MoSi2 (space group I4/mmm, No. 139), C11b lattice, tensile axis [100], 8 GPa isotropic pressure maintained, all other σij relaxed, σ and ε taken from the pressurized state
functional: r2SCAN
d(Si–Si) (most elongated Si–Si bond, tensile strain ε = 0%): 2.593 angstrom
d(Si–Si) (most elongated Si–Si bond, tensile strain ε = 1%): 2.600 angstrom
d(Si–Si) (most elongated Si–Si bond, tensile strain ε = 2.5%): 2.611 angstrom
d(Si–Si) (most elongated Si–Si bond, tensile strain ε = 5%): 2.629 angstrom
d(Si–Si) (most elongated Si–Si bond, tensile strain ε = 7.5%): 2.648 angstrom
d(Si–Si) (most elongated Si–Si bond, tensile strain ε = 10%): 2.669 angstrom

single Hf atom on freestanding 1T-SnS2 monolayer with two S vacancies at nearest sites on opposite faces
functional: r2SCAN+rVV10
remark: not checked against measurements; a trap on the path costs more to leave
barrier to cross the sheet from its landing position: 1.74 eV